Simulation summary

Formula, Space group, Functional, net magnetization [μB/atom]
Sc2ZrAs, "Cmcm, #63", r²SCAN, 0.0
CaMn2As2, "I4/mmm, #139", r²SCAN, 0.0
SrV3(BO3)4, "P1, #1", r²SCAN+U, 0.2
Sr3GdSb3, "Cc, #9", r²SCAN+rVV10, 0.0
Sc4TiZn5, "P4/mmm, #123", r²SCAN, 0.0
La2Co2GaC, "Immm, #71", r²SCAN, 0.0
Mn2Ir, Pnma, r²SCAN, 0.0
Cs2NaMnF6, "I4/mmm, #139", r²SCAN+U, 0.4
Sr2InRuO6, "Fm-3m, #225", r²SCAN, 0.0
V4Mn5Al, P4/mmm, r²SCAN, 0.5
TlPuSe4, P4/nbm, r²SCAN+rVV10, 0.0
Co2ZnAl, "P4/mmm, #123", r²SCAN, 0.0
MgTi2VO6, "R3, #146", r²SCAN+U, 0.0
NiRh2Ir9, "P4/mmm, #123", r²SCAN, 0.2
Ba2CeYO6, "P2_1/c, #14", r²SCAN, 0.1
Fe3Pd4Cu, P4/mmm, r²SCAN, 1.3
Ti11Rh4Zn9, "Cmmm, #65", r²SCAN, 0.1
Y6Te2S, C2/m, r²SCAN+rVV10, 0.0
V2InSn2, "Cmce, #64", r²SCAN, 0.0
CaPaCl6, "C2/m, #12", r²SCAN+rVV10, 0.1
BiAl2Te4, "I4/m, #87", r²SCAN+rVV10, 0.0
LaSc3Zn4, "P4/mmm, #123", r²SCAN, 0.1
AgPd(SO4)2, "C2/m, #12", r²SCAN, 0.0
Cs3Ag2NpBr9, "P-3m1, #164", r²SCAN+U, 0.0
AgMnCrS4, "Imma, #74", r²SCAN, 0.9
RaBiPtO6, "P312, #149", r²SCAN, 0.0
Tl3NpF8, "Pm-3m, #221", r²SCAN, 0.0
K2GdCl5, "Pnma, #62", r²SCAN+rVV10, 0.9
CaCoGa3, "I4mm, #107", r²SCAN, 0.0
FeAl2S4 (iron thioaluminate), "I-4, #82", r²SCAN, 0.0
Cs4CuGe2O7, "P-1, #2", r²SCAN, 0.0
Ta2CoNiIr2Zn2, "P-4m2, #115", r²SCAN, 0.0